Crystal & Space group & System & Method & Cohesive energy [eV per atom] & expt. \\
\hline
perovskite KNiF$_{3}$ & Pm$\bar{3}$m & - & r²SCAN & 4.27 & - \\
LaPd$_{2}$As$_{2}$ & I4/mmm & - & r2SCAN+rVV10 & 4.85 & - \\
rock-salt RbI & Fm$\bar{3}$m & geometry optimized at the r²SCAN+rVV10 level & diffusion Monte Carlo & 2.85 & cohesive energy 2.7 eV per atom \\
LaSbS2Br2 & P21/c & - & r²SCAN & 4.02 & - \\
rhombohedral perovskite CsGeI$_{3}$ & - & - & r2SCAN+rVV10 & 2.77 & - \\
CrB-type HfPt & - & - & r²SCAN & 7.24 & - \\
Mn$_{2}$Mo$_{3}$O$_{8}$ & P6$_{3}$mc & - & r2SCAN+rVV10 & 5.81 & - \\
D022 VPt3 & I4/mmm & - & r²SCAN & 5.95 & - \\
AlB2-type ZrB2 & P6/mmm & - & r²SCAN & 7.09 & cohesive energy 484.15 kcal/mol (derived from formation enthalpy at 298 K) \\
YCl$_{3}$ & C2/m & geometry optimized at the r²SCAN+rVV10 level & RPA & 4.53 & cohesive energy 4.64 eV per atom (heats of formation) \\
C15 MgCu$_{2}$ & - & - & r²SCAN & 3.29 & - \\
Zn$_{3}$In$_{2}$S$_{6}$ & P3m1 & - & r²SCAN & 3.26 & - \\
orthorhombic CuGeO3 & Pmma & - & r²SCAN & 4.62 & - \\
Ba2YGaTe5 & Cmc21 & - & r²SCAN & 4.04 & - \\
RbSc(SeO$_{3}$)$_{2}$ & P6$_{3}$mc & - & r²SCAN & 4.56 & - \\
Pt$_{2}$B & P6$_{3}$/mmc & - & r²SCAN & 6.04 & - \\